Computed values

| compound | system | method | remark | result |
|---|---|---|---|---|
| gaseous SeO2Br | name: bromodioxoselenium | G0W0@ωB97X-D3(BJ)//ωB97X-D3(BJ) | not checked against measurements | ionization energy of occupied level 19, counted from the highest, degenerate levels grouped 30.9 eV; ionization energy of occupied level 20, counted from the highest, degenerate levels grouped 32.8 eV |
| gaseous SiMe2(NC4H8) | name: dimethyl(pyrrolidino)silicon | G0W0@ωB97X-D3(BJ)//ωB97X-D3(BJ) | not checked against measurements | ionization energy of occupied level 19, counted from the highest, degenerate levels grouped 22.0 eV; ionization energy of occupied level 20, counted from the highest, degenerate levels grouped 22.5 eV; ionization energy of occupied level 21, counted from the highest, degenerate levels grouped 23.3 eV; ionization energy of occupied level 22, counted from the highest, degenerate levels grouped 24.0 eV; ionization energy of occupied level 23, counted from the highest, degenerate levels grouped 28.0 eV |
| gaseous SbOCl2 | name: dichlorooxoantimony | G0W0@ωB97X-D3(BJ)//ωB97X-D3(BJ) | not checked against measurements | ionization energy of occupied level 19, counted from the highest, degenerate levels grouped 28.7 eV; ionization energy of occupied level 20, counted from the highest, degenerate levels grouped 30.8 eV |
| gaseous Mo(EtCp)2H | name: bis(ethylcyclopentadienyl)hydridomolybdenum | G0W0@ωB97X-D3(BJ)//ωB97X-D3(BJ) | not checked against measurements | ionization energy of occupied level 19, counted from the highest, degenerate levels grouped 17.9 eV; ionization energy of occupied level 20, counted from the highest, degenerate levels grouped 20.2 eV; ionization energy of occupied level 21, counted from the highest, degenerate levels grouped 22.2 eV; ionization energy of occupied level 22, counted from the highest, degenerate levels grouped 24.5 eV; ionization energy of occupied level 23, counted from the highest, degenerate levels grouped 26.7 eV |
| gaseous Si(NMe2)2(OEt) | name: bis(dimethylamido)(ethoxo)silicon | G0W0@ωB97X-D3(BJ)//ωB97X-D3(BJ) | not checked against measurements | ionization energy of occupied level 19, counted from the highest, degenerate levels grouped 22.8 eV; ionization energy of occupied level 20, counted from the highest, degenerate levels grouped 24.0 eV; ionization energy of occupied level 21, counted from the highest, degenerate levels grouped 27.6 eV; ionization energy of occupied level 22, counted from the highest, degenerate levels grouped 30.7 eV |
| gaseous SiMe3(OPh) | name: trimethyl(phenoxy)silane | G0W0@ωB97X-D3(BJ)//ωB97X-D3(BJ) | not checked against measurements | ionization energy of occupied level 19, counted from the highest, degenerate levels grouped 22.2 eV; ionization energy of occupied level 20, counted from the highest, degenerate levels grouped 22.9 eV; ionization energy of occupied level 21, counted from the highest, degenerate levels grouped 23.4 eV; ionization energy of occupied level 22, counted from the highest, degenerate levels grouped 26.2 eV; ionization energy of occupied level 23, counted from the highest, degenerate levels grouped 31.7 eV |
| gaseous RuF2(OH) | name: difluoro(hydroxo)ruthenium | G0W0@ωB97X-D3(BJ)//ωB97X-D3(BJ) | not checked against measurements | ionization energy of occupied level 19, counted from the highest, degenerate levels grouped 35.4 eV; ionization energy of occupied level 20, counted from the highest, degenerate levels grouped 36.0 eV |
| gaseous Co(iPr-amd)2 | name: bis(N,N'-diisopropylacetamidinato)cobalt | G0W0@ωB97X-D3(BJ)//ωB97X-D3(BJ) | not checked against measurements | ionization energy of occupied level 19, counted from the highest, degenerate levels grouped 12.1 eV; ionization energy of occupied level 20, counted from the highest, degenerate levels grouped 12.2 eV; ionization energy of occupied level 21, counted from the highest, degenerate levels grouped 12.2 eV; ionization energy of occupied level 22, counted from the highest, degenerate levels grouped 12.5 eV; ionization energy of occupied level 23, counted from the highest, degenerate levels grouped 12.5 eV; ionization energy of occupied level 24, counted from the highest, degenerate levels grouped 12.9 eV |
| gaseous ScH(NEtMe)2 | name: bis(ethylmethylamido)hydridoscandium | G0W0@ωB97X-D3(BJ)//ωB97X-D3(BJ) | not checked against measurements | ionization energy of occupied level 19, counted from the highest, degenerate levels grouped 27.0 eV; ionization energy of occupied level 20, counted from the highest, degenerate levels grouped 37.9 eV |
| gaseous VCl3(NEt2) | name: trichloro(diethylamido)vanadium | G0W0@ωB97X-D3(BJ)//ωB97X-D3(BJ) | not checked against measurements | ionization energy of occupied level 19, counted from the highest, degenerate levels grouped 16.9 eV; ionization energy of occupied level 20, counted from the highest, degenerate levels grouped 17.3 eV; ionization energy of occupied level 21, counted from the highest, degenerate levels grouped 19.8 eV; ionization energy of occupied level 22, counted from the highest, degenerate levels grouped 21.6 eV; ionization energy of occupied level 23, counted from the highest, degenerate levels grouped 23.6 eV; ionization energy of occupied level 24, counted from the highest, degenerate levels grouped 24.2 eV |
| gaseous Co(acac)3 | name: tris(acetylacetonato)cobalt | G0W0@ωB97X-D3(BJ)//ωB97X-D3(BJ) | not checked against measurements | ionization energy of occupied level 19, counted from the highest, degenerate levels grouped 15.0 eV; ionization energy of occupied level 20, counted from the highest, degenerate levels grouped 15.9 eV; ionization energy of occupied level 21, counted from the highest, degenerate levels grouped 16.2 eV; ionization energy of occupied level 22, counted from the highest, degenerate levels grouped 16.4 eV; ionization energy of occupied level 23, counted from the highest, degenerate levels grouped 17.0 eV; ionization energy of occupied level 24, counted from the highest, degenerate levels grouped 18.2 eV |
| gaseous Rh(NH2)(OAc)2 | name: bis(acetato)(amido)rhodium | G0W0@ωB97X-D3(BJ)//ωB97X-D3(BJ) | not checked against measurements | ionization energy of occupied level 19, counted from the highest, degenerate levels grouped 30.0 eV; ionization energy of occupied level 20, counted from the highest, degenerate levels grouped 33.2 eV |
| gaseous VEtCl3 | name: trichloro(ethyl)vanadium | G0W0@ωB97X-D3(BJ)//ωB97X-D3(BJ) | not checked against measurements | ionization energy of occupied level 19, counted from the highest, degenerate levels grouped 24.6 eV; ionization energy of occupied level 20, counted from the highest, degenerate levels grouped 24.7 eV; ionization energy of occupied level 21, counted from the highest, degenerate levels grouped 25.1 eV |
| gaseous SeO2Cl | name: chlorodioxoselenium | G0W0@ωB97X-D3(BJ)//ωB97X-D3(BJ) | not checked against measurements | ionization energy of occupied level 19, counted from the highest, degenerate levels grouped 33.0 eV |
| gaseous VCl3(NCO) | name: trichloro(isocyanato)vanadium | G0W0@ωB97X-D3(BJ)//ωB97X-D3(BJ) | not checked against measurements | ionization energy of occupied level 19, counted from the highest, degenerate levels grouped 29.2 eV; ionization energy of occupied level 20, counted from the highest, degenerate levels grouped 34.8 eV |
| gaseous Hf(NEt2)3 | name: tris(diethylamido)hafnium | G0W0@ωB97X-D3(BJ)//ωB97X-D3(BJ) | not checked against measurements | ionization energy of occupied level 19, counted from the highest, degenerate levels grouped 20.5 eV; ionization energy of occupied level 20, counted from the highest, degenerate levels grouped 22.6 eV; ionization energy of occupied level 21, counted from the highest, degenerate levels grouped 24.1 eV; ionization energy of occupied level 22, counted from the highest, degenerate levels grouped 26.9 eV; ionization energy of occupied level 23, counted from the highest, degenerate levels grouped 38.9 eV; ionization energy of occupied level 24, counted from the highest, degenerate levels grouped 39.2 eV |
| gaseous W(CO)5(NMe3) | name: pentacarbonyl(trimethylamine)tungsten | G0W0@ωB97X-D3(BJ)//ωB97X-D3(BJ) | not checked against measurements | ionization energy of occupied level 19, counted from the highest, degenerate levels grouped 18.3 eV; ionization energy of occupied level 20, counted from the highest, degenerate levels grouped 18.9 eV; ionization energy of occupied level 21, counted from the highest, degenerate levels grouped 20.9 eV; ionization energy of occupied level 22, counted from the highest, degenerate levels grouped 23.9 eV; ionization energy of occupied level 23, counted from the highest, degenerate levels grouped 29.8 eV; ionization energy of occupied level 24, counted from the highest, degenerate levels grouped 33.1 eV |
| gaseous SiCl3(NH3) | name: amminetrichlorosilicon | G0W0@ωB97X-D3(BJ)//ωB97X-D3(BJ) | not checked against measurements | ionization energy of occupied level 19, counted from the highest, degenerate levels grouped 29.0 eV |
| gaseous SiH2(NHtBu)2 | name: bis(tert-butylamino)silane (BTBAS) | G0W0@ωB97X-D3(BJ)//ωB97X-D3(BJ) | not checked against measurements | ionization energy of occupied level 19, counted from the highest, degenerate levels grouped 22.3 eV; ionization energy of occupied level 20, counted from the highest, degenerate levels grouped 24.2 eV; ionization energy of occupied level 21, counted from the highest, degenerate levels grouped 27.4 eV |
| gaseous Fe(chd)(CO)3 | name: tricarbonyl(1,3-cyclohexadiene)iron | G0W0@ωB97X-D3(BJ)//ωB97X-D3(BJ) | not checked against measurements | ionization energy of occupied level 19, counted from the highest, degenerate levels grouped 17.4 eV; ionization energy of occupied level 20, counted from the highest, degenerate levels grouped 18.6 eV; ionization energy of occupied level 21, counted from the highest, degenerate levels grouped 19.0 eV; ionization energy of occupied level 22, counted from the highest, degenerate levels grouped 20.0 eV; ionization energy of occupied level 23, counted from the highest, degenerate levels grouped 23.3 eV; ionization energy of occupied level 24, counted from the highest, degenerate levels grouped 24.0 eV |
| gaseous SiBr(NMe2)2 | name: bromobis(dimethylamido)silicon | G0W0@ωB97X-D3(BJ)//ωB97X-D3(BJ) | not checked against measurements | ionization energy of occupied level 19, counted from the highest, degenerate levels grouped 20.5 eV; ionization energy of occupied level 20, counted from the highest, degenerate levels grouped 21.1 eV; ionization energy of occupied level 21, counted from the highest, degenerate levels grouped 23.1 eV; ionization energy of occupied level 22, counted from the highest, degenerate levels grouped 23.5 eV; ionization energy of occupied level 23, counted from the highest, degenerate levels grouped 27.8 eV; ionization energy of occupied level 24, counted from the highest, degenerate levels grouped 28.2 eV |